Crystal & Symmetry & Functional & Result \\
\hline
alpha-uranyl dihydroxide & - & r2SCAN+rVV10 & avg. Bader vol. (U) 14.3 Å^3; avg. Bader vol. (O) 13.9 Å^3; avg. Bader vol. (H) 1.8 Å^3 \\
Ag$_{5}$PdF$_{8}$ & #82 & r²SCAN & avg. Bader vol. (Ag) 16.3 Å^3; avg. Bader vol. (Pd) 14.9 Å^3; avg. Bader vol. (F) 11.3 Å^3 \\
Au$_{6}$Zn$_{2}$In & #12 & r²SCAN & avg. Bader vol. (Au) 21.7 Å^3; avg. Bader vol. (Zn) 12.2 Å^3; avg. Bader vol. (In) 17.5 Å^3 \\
Na$_{3}$Er$_{2}$BiS$_{6}$ & #12 & r²SCAN & avg. Bader vol. (Na) 9.4 Å^3; avg. Bader vol. (Er) 14.8 Å^3; avg. Bader vol. (Bi) 21.2 Å^3; avg. Bader vol. (S) 32.3 Å^3 \\
C$_{16}$H$_{15}$NO$_{3}$S & #2 & r2SCAN+rVV10 & avg. Bader vol. (C) 10.6 Å^3; avg. Bader vol. (H) 6.0 Å^3; avg. Bader vol. (O) 17.5 Å^3; avg. Bader vol. (N) 11.4 Å^3; avg. Bader vol. (S) 5.8 Å^3 \\
PtRuO$_{4}$ & #65 & r²SCAN & avg. Bader vol. (Pt) 12.3 Å^3; avg. Bader vol. (Ru) 10.7 Å^3; avg. Bader vol. (O) 10.3 Å^3 \\
Cs$_{2}$K$_{4}$Zn$_{2}$O$_{5}$ & #12 & r²SCAN & avg. Bader vol. (Cs) 35.6 Å^3; avg. Bader vol. (K) 19.9 Å^3; avg. Bader vol. (Zn) 14.7 Å^3; avg. Bader vol. (O) 18.6 Å^3 \\
MnP$_{4}$O$_{12}$ & #14 & r2SCAN+U & avg. Bader vol. (Mn) 6.4 Å^3; avg. Bader vol. (P) 2.9 Å^3; avg. Bader vol. (O) 15.3 Å^3 \\
Y$_{2}$NiIr$_{2}$ & #15 & r²SCAN & avg. Bader vol. (Y) 15.0 Å^3; avg. Bader vol. (Ni) 16.8 Å^3; avg. Bader vol. (Ir) 24.5 Å^3 \\
La$_{6}$ScZn$_{2}$ & #12 & r²SCAN & avg. Bader vol. (La) 33.1 Å^3; avg. Bader vol. (Sc) 17.9 Å^3; avg. Bader vol. (Zn) 29.8 Å^3 \\
V$_{3}$Fe & #225 & r²SCAN & avg. Bader vol. (V) 11.6 Å^3; avg. Bader vol. (Fe) 15.7 Å^3 \\
Y$_{2}$Cu$_{2}$O$_{5}$ & #33 & r²SCAN & avg. Bader vol. (Y) 12.5 Å^3; avg. Bader vol. (Cu) 11.5 Å^3; avg. Bader vol. (O) 14.0 Å^3 \\
TaMn$_{2}$Pt$_{9}$ & #123 & r²SCAN & avg. Bader vol. (Ta) 11.4 Å^3; avg. Bader vol. (Mn) 9.8 Å^3; avg. Bader vol. (Pt) 16.8 Å^3 \\
Ti$_{2}$CrSi$_{6}$ & #21 & r²SCAN & avg. Bader vol. (Ti) 9.4 Å^3; avg. Bader vol. (Cr) 10.8 Å^3; avg. Bader vol. (Si) 14.8 Å^3 \\
Rb$_{2}$CaBe$_{2}$S$_{4}$ & #12 & r²SCAN & avg. Bader vol. (Rb) 27.3 Å^3; avg. Bader vol. (Ca) 12.9 Å^3; avg. Bader vol. (Be) 2.2 Å^3; avg. Bader vol. (S) 33.3 Å^3 \\
Hf$_{3}$Pt$_{4}$Zn$_{2}$ & #12 & r²SCAN & avg. Bader vol. (Hf) 12.9 Å^3; avg. Bader vol. (Pt) 22.3 Å^3; avg. Bader vol. (Zn) 13.9 Å^3 \\
YScMgAg & #99 & r²SCAN & avg. Bader vol. (Y) 20.0 Å^3; avg. Bader vol. (Sc) 15.1 Å^3; avg. Bader vol. (Mg) 25.2 Å^3; avg. Bader vol. (Ag) 33.8 Å^3 \\
SrTiRuO$_{6}$ & #3 & r²SCAN & avg. Bader vol. (Sr) 17.6 Å^3; avg. Bader vol. (Ti) 6.9 Å^3; avg. Bader vol. (Ru) 9.4 Å^3; avg. Bader vol. (O) 14.8 Å^3 \\
Pd$_{2}$AgCd$_{3}$ & #123 & r²SCAN & avg. Bader vol. (Pd) 18.0 Å^3; avg. Bader vol. (Ag) 19.2 Å^3; avg. Bader vol. (Cd) 16.7 Å^3 \\
Ba$_{2}$HgBi$_{2}$ & #36 & r2SCAN+rVV10 & avg. Bader vol. (Ba) 31.2 Å^3; avg. Bader vol. (Hg) 32.1 Å^3; avg. Bader vol. (Bi) 50.4 Å^3 \\
HfRu$_{3}$B & #221 & r²SCAN & avg. Bader vol. (Hf) 12.7 Å^3; avg. Bader vol. (Ru) 16.5 Å^3; avg. Bader vol. (B) 6.3 Å^3 \\
FeIr$_{4}$Ga$_{3}$ & #123 & r²SCAN & avg. Bader vol. (Fe) 9.2 Å^3; avg. Bader vol. (Ir) 17.9 Å^3; avg. Bader vol. (Ga) 9.7 Å^3 \\
CaY$_{2}$Mg & #99 & r²SCAN & avg. Bader vol. (Ca) 19.5 Å^3; avg. Bader vol. (Y) 34.7 Å^3; avg. Bader vol. (Mg) 38.9 Å^3 \\
C$_{26}$H$_{24}$Cl$_{6}$N$_{2}$O$_{2}$Pt & #2 & r2SCAN+rVV10 & avg. Bader vol. (N) 13.5 Å^3; avg. Bader vol. (H) 5.0 Å^3; avg. Bader vol. (Pt) 14.3 Å^3; avg. Bader vol. (C) 10.2 Å^3; avg. Bader vol. (O) 19.1 Å^3; avg. Bader vol. (Cl) 30.0 Å^3 \\